Task: estimate the r2SCAN+D3(BJ) result for ZrCl in P-3m1.
Answer: density of states within about 0.2 eV of the Fermi level 0.541 states/eV per atom and mean Fermi velocity 2.471 10⁵ m/s

Task: estimate the r2SCAN+SOC result for the (010) surface of Ir2Al8Ge in C2/m (21.4 Å film).
Answer: density of states within about 0.2 eV of the Fermi level 0.281 states/eV per atom